tetragonal Cs₂RhBr₂F₄ (space group I4/mmm) | r2SCAN+rVV10 shifted to the HSE06 gap | refractive index at 589 nm (across c) 1.75 | refractive index at 589 nm (along c) 2.37
triclinic CsPaH₂Br₈ (space group P1̄) | r2SCAN+rVV10 shifted to the HSE06 gap | refractive index at 589 nm (at 29° from a) 1.89 | refractive index at 589 nm (at 27° from b) 1.90 | refractive index at 589 nm (at 36° from c) 1.97